{"compound": "YFeF6", "space_group": "Fm-3m", "system": "(001) surface, 12.3 Å film", "method": "HISS", "net moment [μB per atom]": 0.62}
{"compound": "tetragonal ScFeAl2 (110) surface", "space_group": "P4/mmm", "system": "4.1 Å slab", "method": "r2SCAN+rVV10", "remark": "doubtful", "spin polarisation near the Fermi level [%]": -24.42}
{"compound": "orthorhombic Ba4Zn3Ge", "space_group": "Pmm2", "system": "neutral Zn on the Ge site, supercell of 32 atoms", "method": "DFT (PBEsol)", "density of states within about 0.4 eV of the Fermi level [states/eV per atom]": 0.836}
{"compound": "tetragonal PtCu3", "space_group": "I4/mmm", "system": "Li at the Cu position (site 2 of 2), on 1 of 24 sublattice sites", "method": "mBEEF", "density of states within about 0.4 eV of the Fermi level [states/eV per atom]": 0.358}
{"compound": "tetragonal Ca3Cu2O4Br2", "space_group": "I4/mmm", "method": "r2SCAN+D3(BJ)-ATM", "energy of formation [eV per atom]": -2.19}
{"compound": "orthorhombic WSSe", "space_group": "Pmma", "system": "sheet, 4-layer", "method": "HSE12s", "electron affinity [eV]": 3.87}
{"compound": "cubic Cs2KRhCl6", "space_group": "Fm-3m", "system": "neutral Cs on the K site, supercell of 40 atoms", "method": "r2SCAN meta-GGA", "mean outward shift of the defect site's first shell of neighbours [Å]": 0.050, "largest shift of a host atom [Å]": 0.050}
{"compound": "alpha-NiMoO4", "space_group": "C2/m", "system": "Ta at the Mo position (site 1 of 2), on 1 of 4 sublattice sites", "method": "r2SCAN meta-GGA", "net spin moment of the cell [μB]": 7, "largest spin moment on one atom [μB]": 1.640}
{"compound": "monoclinic Ta3Nb2VC6", "space_group": "C2/m", "system": "neutral C vacancy defect (site 2 of 2), 36-atom supercell, elemental reference states", "method": "r2SCAN meta-GGA", "defect formation energy [eV]": 0.47}
{"compound": "FrAgSnCl4F2", "space_group": "C2", "method": "r2SCAN+SOC", "volume [Å³ per atom]": 29.3}
{"compound": "rhombohedral CaHgBr2 (11-20) surface", "space_group": "R-3m", "system": "6.2 Å slab", "method": "rev-vdW-DF2", "electron affinity [eV]": 2.72}
{"compound": "trigonal Cd2HgZn3S6", "space_group": "P3m1", "system": "neutral Cd vacancy defect (site 1 of 2), supercell of 36 atoms", "method": "RS-DDH", "remark": "doubtful: a hybrid seldom loses a moment, so this one has probably kept a false state from its start", "calculated widest gap near the Fermi level [eV]": 1.236, "calculated gap between filled and empty levels [eV]": 0.000, "net spin moment of the cell [μB]": 0.000, "largest spin moment on one atom [μB]": 0.031}
{"compound": "rock-salt PbTe", "measured": "band gap = 0.31 eV (cubic, 298 K)", "method": "PBE0@PBE", "calculated band gap [eV]": 1.70}
{"compound": "monoclinic HfSn2S6", "space_group": "C2/m", "system": "sheet, 2-layer", "method": "DFT-LDA", "electron affinity [eV]": 5.93}
{"compound": "CrAl3", "system": "(0001) film, thickness ≈ 9 Å, Zn substituted for the outermost Al", "method": "DFT (PBEsol)", "work function [eV]": 4.44}
{"compound": "tetragonal Al2BP2As", "space_group": "I-4m2", "method": "PET-OMAD-S+D3(BJ) (machine-learned potential)", "lowest optical phonon at the zone centre (negative if imaginary) [cm⁻¹]": 89.19}